First-principles data

1. one Cs atom on free-standing monolayer 1H-MoS2 with three empty S columns about one ring, where it lands: r2SCAN+rVV10 net atomic charge of Cs from Bader analysis 0.88 e, m_Hirshfeld(Cs) 0.00 Bohr magnetons, M_tot 1 Bohr magnetons, closest Cs–S distance 3.64 Å, closest Cs–Mo distance 4.02 Å